Formula & Case & Method & Remark & Result \\
\hline
bare, unpassivated NiSi(010) (space group No. 62, Pnma setting, b shortest) & surface Si atom (bonded to 4 Ni and Si, and to Cl of the adsorbate; 0.1 Å below the adsorbate-free surface's top heavy atom) beside intact adsorbed SiMeCl3, 0.89 nm⁻² coverage & RPBE ΔSCF on r2SCAN+rVV10 geometries & its lab check passed, but had no case like this; the thin slab distorts; the surface is metastable, as it has a lower form; at best metastable, as a reacted form is lower & Si 2p3/2 core-level binding energy relative to E_F (calibrated against one experimental peak) 99.99 eV; Si 2p3/2 CLS relative to the substrate component 0.31 eV \\
gaseous Mg(NH2)⁺ & singlet, cation of: amidomagnesium & ωB97X-D3(BJ) & - & d(Mg–N) 1.827 Å \\
undercoordinated Si atom with three O neighbours near the interface in model 3 of SiO2 on Si(001) & 3.6 Å into the amorphous SiO2 from interface 2, total charge 0, reaction: Si• + NH3 → Si-NH2 + H & HISS & one path at one site in one model; the bonds that change differ from those named; the products have a lower arrangement; not checked against measurements & E_FS − E(DB⁰) − E(NH3, gas) -0.19 eV \\
the gas-phase dissociative ionization e⁻ + Se(SMe)2 → Se(SMe)⁺ + SMe + 2 e⁻ & - & ωB97M-V//ωB97X-D3(BJ) & not checked against measurements & 0 K thermochemical threshold energy 10.60 eV \\